Calculated properties

Calculations on Cu9Cd3O16 in P-4 with r²SCAN+U yield a ρ_calc of 6.65 g/cm3 and an energy relative to competing phases of 53 meV/atom.

With r2SCAN, we obtain for Ho2Ir (201) in Pnma an E_vac − E_F of 2.90 eV.

With r²SCAN+rVV10, we obtain for GeSbTe in P3m1 a formation energy per atom of -0.03 eV atom⁻¹.

Calculations on ordered Mg0.75Hg0.25Se (210) in P-43m with r²SCAN+rVV10 yield a surface energy σ of 0.75 J/m^2.

Calculations on CaThV2O8 in I-4 (temperature: 300) with r²SCAN+U yield a largest principal value of the r2SCAN+U BTE lattice thermal conductivity tensor at room temperature of 2.44 W/(m K), a directionally averaged isotopically pure lattice thermal conductivity κ_lat at room temperature from the Boltzmann transport equation with r²SCAN+U of 2.32 W/(m K), a thermal-conductivity-weighted median phonon mean free path Λ_50 at room temperature (Boltzmann transport, r2SCAN with Hubbard U) of 36.3 nm, a r2SCAN+U phonon thermal conductivity in the a direction at room temperature from Boltzmann transport theory of 2.44 W/(m K), a b-axis κ_L at room temperature from the phonon BTE with r2SCAN+U of 2.44 W/(m K) and a lattice thermal conductivity along the c axis at room temperature (BTE, r2SCAN+U) of 2.09 W/(m K).

With HSE06, we obtain for K2SiN2 in Ibam a calculated minimum direct energy gap of 3.51 eV.

With r2SCAN, we obtain for Al5As2 in P-4m2 a formation energy per atom of -0.23 eV atom⁻¹.

With r²SCAN+rVV10, we obtain for AgCuZnAlSe4 in I-4 a V/N of 22.7 Å³/atom.